Computed values

Within r2SCAN, RbCdYBr5Cl (P1) (remark: doubtful) is found to have a harmonic mean of the directional hole effective masses of 3.343 m_e.
Within AK13, Au8SF6 (R-3) (remark: doubtful: the gap is so narrow that the bands may be inverted) is found to have a harmonic mean of the directional hole effective masses of 0.924 m_e.
Ca3Al2O6 (I4/mmm) was studied in vdW-DF2, where its harmonic mean of the directional hole effective masses equals 1.119 m_e, its VRH shear modulus G equals 62.64 GPa, its E_Hill equals 162.2 GPa, its elastic constant C11 equals 190.0 GPa and its elastic constant C12 equals 159.6 GPa. Measurements on Ca3Al2O6 (Pa-3) find a Young's modulus of 145 GPa.
Within PBEsol, CsZn2BO3Cl2 (R32) is found to have a harmonic mean of the directional hole effective masses of 1.992 m_e, a VRH shear modulus G of 13.77 GPa, an E_Hill of 36.56 GPa, an elastic constant C11 of 90.19 GPa and an elastic constant C12 of 38.15 GPa.
Within r2SCAN+D3(BJ), BeGaAlSe4 (I-4) is found to have a harmonic mean of the directional hole effective masses of 0.436 m_e.
Within r2SCAN+rVV10, Cu2InGaO4 (C2/m) (remark: doubtful) is found to have a harmonic mean of the directional hole effective masses of 2.897 m_e.
BeNbOsGa (F-43m) was studied in r2SCAN, where its harmonic mean of the directional hole effective masses equals 0.353 m_e.
Within r2SCAN, ordered Mg0.5Hg0.5Te (Cm) is found to have a harmonic mean of the directional hole effective masses of 0.263 m_e and a highest Γ-point phonon frequency of the simulation cell of 256.7 cm^-1.
Sr3Ti2ZrO9 (P-3m1) was studied in r2SCAN (remark: doubtful), where its harmonic mean of the directional hole effective masses equals 1.218 m_e.
LiScSnPbO6 (R3) was studied in PBEsol (remark: doubtful), where its harmonic mean of the directional hole effective masses equals 2.339 m_e.
Within r2SCAN, SrLiBi (P-6m2) is found to have a harmonic mean of the directional hole effective masses of 0.369 m_e.
Within r2SCAN, Ag2Bi2S3Se (C2) (remark: doubtful) is found to have a harmonic mean of the directional hole effective masses of 1.052 m_e.
K2H2SSe (Pm) was studied in rSCAN, where its harmonic mean of the directional hole effective masses equals 0.992 m_e.
Within BLYP, ScAsS3 (R3c) is found to have a harmonic mean of the directional hole effective masses of 1.165 m_e.
NaLi3Cl3Br (Pm-3m) was studied in LDA, where its harmonic mean of the directional hole effective masses equals 1.074 m_e.
ZnAlAsS (R3m) was studied in r2SCAN+D3(BJ), where its harmonic mean of the directional hole effective masses equals 0.305 m_e.
SrSnO2 (Pmmn) was studied in WC (remark: doubtful), where its harmonic mean of the directional hole effective masses equals 1.815 m_e.
GaAl2B2N5 (Imm2) was studied in r2SCAN, where its harmonic mean of the directional hole effective masses equals 0.939 m_e.
Within LDA, Ca3Sb2S4Te2 (R-3m) is found to have a harmonic mean of the directional hole effective masses of 0.757 m_e.
Tl2NaInF6 (I4/m) was studied in PBEsol, where its harmonic mean of the directional hole effective masses equals 2.198 m_e.
CdZrSeO6 (P312) was studied in r2SCAN (remark: doubtful), where its harmonic mean of the directional hole effective masses equals 2.877 m_e.
Within LDA, ScSb3Se4Te2 (Cm) is found to have a harmonic mean of the directional hole effective masses of 0.507 m_e.
Within HSE06, Na2LiAu3C6 (R32) is found to have a harmonic mean of the directional hole effective masses of 0.855 m_e, a VRH shear modulus G of 19.12 GPa, an E_Hill of 49.49 GPa, an elastic constant C11 of 24.52 GPa, an elastic constant C12 of 16.22 GPa and an elastic constant C13 of 1.41 GPa.
Within WC, LiTlO2 (P3m1) is found to have a harmonic mean of the directional hole effective masses of 1.062 m_e.
Ca4Mg2Sb3As (Cm) was studied in r2SCAN, where its harmonic mean of the directional hole effective masses equals 0.405 m_e.
LiFe2IO6 (R3) was studied in r2SCAN, where its harmonic mean of the directional hole effective masses equals 1.405 m_e and its highest spin moment of any atom equals 3.899 Bohr magnetons.
Within PBEsol, MgCd3SeTe3 (Cm) is found to have a harmonic mean of the directional hole effective masses of 0.256 m_e, a VRH shear modulus G of 13.05 GPa, an E_Hill of 35.44 GPa, a Voigt-Reuss-Hill Poisson ratio ν_VRH of 0.358, an isotropic aggregate V_P of 3.346 km/s and a S-wave velocity of the polycrystalline material of 1.572 km/s.
Bi3SbO4F4 (Cm) was studied in LDA (remark: doubtful), where its harmonic mean of the directional hole effective masses equals 2.688 m_e.
Fr2MoOI5 (I4mm) was studied in HLE17 (remark: not the ground state; doubtful), where its harmonic mean of the directional hole effective masses equals 1.333 m_e.
GaSiO3 (P-31m) was studied in HSE06 (remark: doubtful), where its harmonic mean of the directional hole effective masses equals 1.055 m_e.
KRbGa2Te4 (I422) was studied in PBEsol, where its harmonic mean of the directional hole effective masses equals 0.595 m_e, its VRH shear modulus G equals 11.87 GPa, its E_Hill equals 29.74 GPa, its highest Γ-point phonon frequency of the simulation cell equals 222.3 cm^-1, its ΔE_mix vs. I4/mcm RbGaTe2 and I4/mcm KGaTe2 equals 2.222 meV atom⁻¹ and its Voigt-Reuss-Hill Poisson ratio ν_VRH equals 0.252.
Within PBEsol+D3(BJ), Li2BaSe2 (I4/mmm) is found to have a harmonic mean of the directional hole effective masses of 0.522 m_e.